First-principles data

Na₂BiSbS₃Se (No. 25), periodic 2/2 multilayer by PET-OMAD-S (machine-learned potential) -> mean atomic volume 23.1 Å³/atom
PdPtGeSi (No. 6), periodic 1/1 multilayer by PBE -> ΔHf -0.53 eV per atom
anti-Ruddlesden–Popper Ca4As2O (I4/mmm) by PBEsol -> directional harmonic mean hole mass ⟨1/mh*⟩⁻¹ 0.323 m_e
CsLuSeS (No. 11), periodic 2/2 multilayer by SevenNet-l3i5 (machine-learned potential) -> VRH shear modulus G 22.03 GPa, E_Hill 55.46 GPa, νH 0.259, polycrystalline longitudinal elastic wave velocity vl 3.419 km s⁻¹, polycrystalline transverse sound velocity 1.951 km s⁻¹, θD from the mean sound velocity 207.6 K
WTe2, sheet, two layers, turned 180°, Te over a hollow by PBEsol -> calculated band gap Eg 1.10 eV
Sn2GeSiO8 (Cmmm) by PBEsol -> directional harmonic mean hole mass ⟨1/mh*⟩⁻¹ 1.364 m_e
HfZrS₂SeTe (No. 6), periodic 2/2 multilayer by rev-vdW-DF2 -> mean atomic volume 25.0 Å³/atom
indium(II) sulfide (InS), nanosheet, bilayer, parallel stacking, S over S by PBE0@PBE -> electron affinity 4.06 eV
CrMoNi6 (P21/m), 2 + 2 superlattice by PBEsol (remark: not the ground state) -> calculated band gap Eg 0.00 eV
TiWAl2Co2 (Imm2), 1 + 1 superlattice by MACE-MPA-0 (machine-learned potential) -> ΔHf -0.33 eV per atom
K₂CdPbPSb (No. 6), periodic 1/1 multilayer by PBE -> mean atomic volume 36.1 Å³/atom
V₄Ga₂PN (No. 187), periodic 2/2 multilayer by PBEsol -> DOS near EF (about ±0.4 eV) 0.825 states/eV per atom
Li₂MgAg (No. 51), periodic 2/2 multilayer by SevenNet-0 (machine-learned potential) -> ΔHf -0.15 eV per atom
InGaSSe, nanosheet, 180°-twisted bilayer, Se-on-S stacking by PBE+D3(BJ) (remark: doubtful) -> ionisation energy 5.84 eV
ZrPtSi₂ (No. 31) by PBEsol -> mean atomic volume 15.5 Å³/atom
CsSnBr₂Cl (No. 123) by PET-OMat-S (machine-learned potential) -> mean atomic volume 39.3 Å³/atom
TaSSe, nanosheet, bilayer, 0° twist, Se atop S by rev-vdW-DF2 (remark: doubtful) -> work function Φ 5.85 eV
ordered W₀.₅Mo₀.₅Se₂ (No. 187) by PBE+D3(BJ) -> density 8.329 g/cm³, ⟨dNN⟩ 2.530 angstrom, lattice parameter a 3.278 angstrom, c 12.76 angstrom, mean Se–neighbor distance (3 nearest neighbors) 2.530 angstrom
Al3PAsSb (Cm) by PBEsol -> lattice parameter a 13.52 angstrom, unit-cell edge length b 4.077 angstrom, c 5.764 angstrom, density 3.565 g/cm³, ⟨dNN⟩ 2.437 angstrom, interaxial angle β in the conventional cell 115.2 degrees
LiBiTi2O6 (R3) by MACE-MPA-0 (machine-learned potential) -> ΔHf -2.59 eV per atom
InAlNSb (P3m1) by r2SCAN -> calculated band gap Eg 0.00 eV
molybdenum(IV) selenide (MoSe₂), nanosheet, 180°-twisted bilayer, Se-on-Mo stacking by PBE+D3(BJ) -> electron affinity 3.96 eV
ZnInPS (No. 160) by SevenNet-l3i5 (machine-learned potential) -> mean atomic volume 23.9 Å³/atom
ordered NiGe₀.₅Si₀.₅ (No. 26) by r2SCAN -> DOS near EF (about ±0.4 eV) 0.280 states/eV per atom